According to PBEsol+SOC, the tetragonal CoPtNi$_2$Al$_4$(110) surface [#99] (4.1 Å film) has a work function of 4.85 eV.
At the rev-vdW-DF2 level, orthorhombic La$_2$Pt$_2$SiGe$_3$ [#38] (remark: doubtful: it includes the strain energy of another functional's geometry) shows a formation energy of -0.95 eV/atom.
At the HSE06+D3 level, an ultrathin sheet of monoclinic In$_2$Ga$_2$SSe$_3$ [#6] (1 layer) shows a cleavage energy of 0.19 J/m2.
At the HSE level, a C substitutional on N (site 2 of 3) in monoclinic calcium nitride [#12] (1 in 12) shows a computed widest gap near the Fermi level of 1.551 eV, a computed gap between filled and empty levels of 1.551 eV and a net spin moment of the cell of 1 μB. Experimentally, undoped Ca3N2 (α, anti-bixbyite, Ia-3) has a band gap of 1.55 eV.
According to HSE, a Mg substitutional on Al (next to 5 As and 1 P) in monoclinic GaAl$_6$P$_3$As$_4$ [#12] (1 in 18) has a density of states within about 0.4 eV of the Fermi level of 0.301 states/eV per atom.
According to PBEsol+DMFT, the tetragonal Zr$_2$VSi$_2$(100) surface [#127] (9.9 Å film) has a computed band gap of 0.00 eV.
At the r²SCAN level, the trigonal Fe$_2$CoNi$_3$(11$\bar{2}$0) surface [#164] (4.9 Å film) shows a surface energy of 2.37 J/m2.
According to GGA-PBEsol, the (110) surface of Fe2Ni3Cu [P4/mmm] (5.3 Å film) (remark: doubtful) has a spin polarisation near the Fermi level of -57.61 %.
According to r²SCAN+D3(BJ), SiSTe [P21/c] has a mean electron effective mass of 0.85 m_e.
According to HSE, NaCl-type barium oxide has a computed band gap of 3.30 eV. Experiment gives BaO (Fm-3m) a band gap of 4.0 eV (rocksalt).
According to MS0, a neutral Po vacancy in K2Po [Fm-3m] (24-atom cell, Po-rich) (remark: doubtful: it includes the strain energy of another functional's geometry) has a formation energy of 3.14 eV.
According to r²SCAN, a Bi substitutional on Te in orthorhombic Hg$_3$SeTe$_2$ [#44] (1 in 10) has a lattice constant a of 4.547 Å, a lattice constant b of 13.70 Å, a lattice constant c of 6.464 Å, a mean distance from the doped site to its 4 nearest neighbours of 2.813 Å and a change in volume per atom of 0.357 %.